Simulation summary

Li2Ti3O7 in P21/m by DFT-r2SCAN => ρ_calc 3.43 g/cm³, energy above the lowest-energy combination of other phases 20 meV atom⁻¹, atomization energy per atom 6.17 eV/atom
triclinic gadolinium yttrium molybdenum oxide Gd₃YMo₆O₂₄ in P1, No. 1 by DFT-r2SCAN => ρ_calc 5.44 g/cm³, energy above the lowest-energy combination of other phases 0 meV atom⁻¹, atomization energy per atom 6.18 eV/atom
tetragonal Hg₂SeS in P-4m2, No. 115 by DFT-r2SCAN => ρ_calc 7.66 g/cm³, energy above the lowest-energy combination of other phases 23 meV atom⁻¹, atomization energy per atom 1.83 eV/atom, density of states at the Fermi energy 0.01 per eV per atom
orthorhombic ZrIrAl intermetallic in Amm2, No. 38 by DFT-r2SCAN => ρ_calc 10.17 g/cm³, energy above the lowest-energy combination of other phases 125 meV atom⁻¹, atomization energy per atom 6.37 eV/atom, density of states at the Fermi energy 0.62 per eV per atom
monoclinic copper zirconium selenide Cu₂ZrSe₃ in C2/m, No. 12 by r2SCAN+rVV10 => ρ_calc 6.08 g/cm³, energy above the lowest-energy combination of other phases -18 meV atom⁻¹, atomization energy per atom 4.60 eV/atom
orthorhombic manganese iron cobalt phosphide Mn₂FeCoP₂ in Pmc2₁, No. 26 by DFT-r2SCAN => ρ_calc 6.79 g/cm³, energy above the lowest-energy combination of other phases 12 meV atom⁻¹, atomization energy per atom 4.35 eV/atom, density of states at the Fermi energy 0.44 per eV per atom
orthorhombic nickel platinum germanide Ni₅Pt₆Ge in Immm, No. 71 by DFT-r2SCAN => ρ_calc 15.89 g/cm³, energy above the lowest-energy combination of other phases 24 meV atom⁻¹, atomization energy per atom 5.28 eV/atom, density of states at the Fermi energy 0.92 per eV per atom
orthorhombic zirconium titanium zinc nitride ZrTiZnN in Cmcm, No. 63 by DFT-r2SCAN => ρ_calc 6.32 g/cm³, energy above the lowest-energy combination of other phases 169 meV atom⁻¹, atomization energy per atom 5.19 eV/atom, density of states at the Fermi energy 0.58 per eV per atom